Calculated properties

amorphous oxide of Ga and Zn in the atomic ratio 1:1, O atom (bonded to 1 Ga and 3 Zn; 3.93 Å from the defect) at an O vacancy holding two H (charge +2; as one H on metal and a hydroxyl; the missing O was bonded to 2 Ga and 1 Zn; nearest metals Ga at 1.8 Å, Zn at 2.2 Å, Ga at 2.9 Å, Zn at 3.1 Å and Ga at 3.2 Å)
functional: r²SCAN
remark: such values missed their lab check; a learned potential made the glass; the sign means little, as η is near 1
oxygen-17 quadrupolar coupling C_Q: 2.77 MHz
electric field gradient asymmetry parameter: 0.92